When tetragonal TiTe₃ (No. 123) is calculated with MS-PBEl, the ΔH_f is -0.18 eV/atom. When Mn4GaAl (Cmmm) is calculated with GGA-PBEsol, the electronic density of states near the Fermi level (within about 0.2 eV) is 0.945 states/eV per atom, the Hill-averaged shear modulus G_H is 123.3 GPa, the Young's modulus (Voigt–Reuss–Hill average) is 313.7 GPa, the polycrystalline Poisson's ratio ν (Hill average) is 0.272, the longitudinal sound speed in the polycrystalline material is 7.106 km/s and the polycrystalline shear wave velocity is 3.979 km/s. We ran PET-MAD-S 1.6 (machine-learned potential) on Sn3Ge8Si (P3m1) and found that its Hill-averaged shear modulus G_H is 32.00 GPa, its Young's modulus (Voigt–Reuss–Hill average) is 80.61 GPa, its c11 is 99.48 GPa, its c12 is 37.99 GPa, its c13 is 25.32 GPa and its c33 is 127.2 GPa. We ran HSE on trigonal Na₃Nb₂BiO₉ (No. 164) and found that its calculated minimum direct energy gap is 3.629 eV. When hexagonal YNi₂Al (No. 194) is calculated with LAK, the calculated bandgap is 0.00 eV. When orthorhombic V₄ReMo₃ (No. 69) is calculated with GGA-PBEsol, the bulk modulus B is 258 GPa. We ran r²SCAN on monoclinic Sc₂InY₂N₅ (No. 12) and found that its lowest zone-centre optic mode frequency (negative when imaginary) is 98.88 cm⁻¹, its direction-averaged lattice contribution to the thermal conductivity at room temperature is 6.116 W/m·K and its average lattice thermal conductivity of the isotopically pure crystal at room temperature is 6.117 W/m·K. We ran vdW-DF3-opt2 on Sr2ZrSnO6 (Pm) and found that its calculated bandgap is 2.75 eV. We ran HSE on trigonal Ga₂AlNAs₂ (No. 156) and found that its lowest zone-centre optic mode frequency (negative when imaginary) is 62.77 cm⁻¹. When hexagonal Ca₃AuAl₃Si₂ (No. 189) is calculated with HSE (remark: doubtful), the electronic density of states near the Fermi level (within about 0.2 eV) is 0.106 states/eV per atom. When trigonal CrHfAs₂ (No. 164) ((0001) biaxial strain, ε_∥ = +2%, ε_⊥ = 0) is calculated with SCAN, the electronic density of states near the Fermi level (within about 0.4 eV) is 0.447 states/eV per atom and the max. atomic spin moment m_s is 3.325 μB. When orthorhombic Sr₂CuO₃ (No. 71) (biaxially strained by +2.4% in the (001) plane) is calculated with PBEsol+DMFT, the largest lasting magnetic moment of any d shell in the paramagnetic regime is 0.109 μB, the maximum equal-time d-shell moment is 0.750 μB and the quasiparticle mass renormalisation is 1.480. We ran GGA-PBEsol on NaGaAs (C2/m) (-1% biaxial strain in the (001) plane) and found that its strain energy E_s is 1.037 meV atom⁻¹ and its ⟨σ_∥⟩ (tension positive) is -0.733 GPa. When monoclinic TiVGeSi₃ (No. 5) is calculated with HSE (remark: doubtful: it includes the strain energy of another functional's geometry), the ΔH_f is -0.46 eV/atom. When tetragonal TaIrRhZn (No. 119) is calculated with SevenNet-l3i5 (machine-learned potential), the Hill-averaged shear modulus G_H is 62.97 GPa, the Young's modulus (Voigt–Reuss–Hill average) is 173.1 GPa, the c11 is 291.9 GPa, the c12 is 170.4 GPa, the c13 is 213.5 GPa and the c33 is 296.5 GPa. We ran SOGGA on tetragonal MgNi₂In (No. 123) and found that its resistivity–mean free path product in the basal plane is 8.206 10⁻¹⁶ Ω m² and its ρ × λ parallel to the c axis is 7.787 10⁻¹⁶ Ω m².